Simulation summary

Compound; Space group; Case; Theory; Result
Nb1 S3 Te1 Zr1; No. 156; -; SCAN; density of states N(E) averaged over approximately E_F ± 0.2 eV 0.743 states/eV per atom
C1 N3 Zr4; No. 65; under uniaxial strain of -1% in the [001] direction; DFT-PBE; "density of states N(E) averaged over approximately E_F ± 0.2 eV 0.284 states/eV per atom; E_strain 1.478 meV/atom; axial stress under uniaxial loading (tensile positive) -3.741 GPa"